cubic thallium silver scandium fluoride (Tl2AgScF6) (Fm-3m, cubic) by hybrid DFT (HSE06) → calculated Eg^dir 4.40 eV, calculated SOC-corrected band gap 3.92 eV, calculated smallest same-k valence-to-conduction gap with SOC 4.15 eV
Ag2SiTe3 (Cmc21) by hybrid DFT (HSE06) → calculated Eg^dir 1.35 eV, calculated SOC-corrected band gap 1.13 eV, calculated smallest same-k valence-to-conduction gap with SOC 1.13 eV